Simulation summary

r2SCAN+rVV10 run on Xe(100)/InGaP2(100) [zincblende (110)] interface finished: work of separation = 0.141 J/m², shortest distance across = 3.67 Å, interface dipole = -0.337 eV
r2SCAN+rVV10 with HSE06 band edges run on GeH on arsenene finished: electron barrier from the lower sheet into the upper = 0.403 eV